O vacancy defect near the interface of an amorphous Al2O3 film with a β-Ga2O3(-201) substrate, at a depth of 0.7 Å in amorphous Al2O3 from interface 2 / TASK (remark: one site in one model; shallow levels aren't counted; a lower structure may be missing) / preferred charge state for Fermi level at VBM (β-Ga2O3) 2 e / favoured charge state q at EF = E_CBM of β-Ga2O3 0.00 e
an O vacancy with added 2 H near the interface of amorphous SiO2 on β-Ga2O3(-201), 1.0 Å into the β-Ga2O3 from interface 1 / TASK (remark: one site in one model; shallow levels aren't counted; the passivant doesn't stay bonded at the defect; includes a wider rearrangement of the stack; its depth differs with its charge) / preferred charge state for Fermi level at VBM (β-Ga2O3) 4 e / favoured charge state q at EF = E_CBM of β-Ga2O3 0.00 e